Relaxed structures from a DFT study of the reaction (CH3)2NNH2* → N(CH3)2* + NH2* on Rh(111) precovered with 3.0 PF3 per nm²

They can include metastable forms and reference structures, such as a clean host or a free molecule. Learned potentials proposed many of the starting structures, and made any amorphous part.

A slab (F9P3Rh64), relaxed in rev-vdW-DF2 with the first 32 atoms held:
76
Lattice="10.7803 0 0 -5.3901 9.336 0 0 0 22.5" pbc="T T F"
Rh 0 1.556 6
Rh 2.695 1.556 6
Rh 5.39 1.556 6
Rh 8.085 1.556 6
Rh -1.347 3.89 6
Rh 1.347 3.89 6
Rh 4.043 3.89 6
Rh 6.738 3.89 6
Rh -2.695 6.224 6
Rh 0 6.224 6
Rh 2.695 6.224 6
Rh 5.39 6.224 6
Rh -4.043 8.558 6
Rh -1.348 8.558 6
Rh 1.348 8.558 6
Rh 4.043 8.558 6
Rh 1.347 0.778 8.2
Rh 4.043 0.778 8.2
Rh 6.738 0.778 8.2
Rh 9.433 0.778 8.2
Rh 0 3.112 8.2
Rh 2.695 3.112 8.2
Rh 5.39 3.112 8.2
Rh 8.085 3.112 8.2
Rh -1.347 5.446 8.2
Rh 1.347 5.446 8.2
Rh 4.043 5.446 8.2
Rh 6.738 5.446 8.2
Rh -2.695 7.78 8.2
Rh 0 7.78 8.2
Rh 2.695 7.78 8.2
Rh 5.39 7.78 8.2
Rh 0 0.006 10.382
Rh 5.377 0.002 10.383
Rh 8.085 0.009 10.362
Rh -1.351 2.341 10.381
Rh 1.344 2.332 10.363
Rh 4.033 2.324 10.359
Rh 6.736 2.329 10.364
Rh -2.693 4.675 10.382
Rh -0.015 4.671 10.38
Rh 2.682 4.67 10.365
Rh 5.397 4.673 10.364
Rh -4.038 7.011 10.377
Rh -1.349 7.009 10.363
Rh 1.334 7.003 10.36
Rh 4.041 7.008 10.358
Rh -2.702 9.333 10.383
Rh -0.007 1.563 12.527
Rh 2.672 1.588 12.521
Rh 8.087 1.563 12.518
Rh 1.359 3.899 12.527
Rh 4.039 3.895 12.524
Rh 6.706 3.897 12.528
Rh -2.703 6.236 12.531
Rh 0.003 6.222 12.52
Rh 2.689 6.229 12.525
Rh 5.369 6.216 12.521
Rh 4.013 8.559 12.525
Rh 5.381 1.582 12.596
Rh -1.35 8.557 12.599
Rh 1.36 8.553 12.594
Rh -1.356 3.897 12.706
Rh -4.058 8.56 12.708
P 5.48 0.028 14.444
P -1.385 3.888 14.848
P -4.153 8.525 14.851
F 4.314 0.726 15.31
F 6.668 0.7 15.298
F 0.062 8.009 15.312
F 1.383 0.536 15.648
F -1.13 2.537 15.616
F 8.085 4.327 15.603
F -0.363 4.788 15.634
F 5.316 8.001 15.551
F -3.118 7.661 15.66
